DFT results

Compound & Space group & Theory & Result \\
\hline
Ta3Mo2WB6 & C2 & DFT (r2SCAN) & density of states N(E) averaged over approximately E_F ± 0.4 eV 0.330 states/eV per atom; highest Γ-point phonon frequency of the simulation cell 689.5 1/cm; ΔE_mix vs. Amm2 TaMoB₂ and Amm2 TaWB₂ -1.511 meV atom⁻¹ \\
Pd₂MgCa₂ & Immm, orthorhombic & HSEsol & volume 22 A^3/atom \\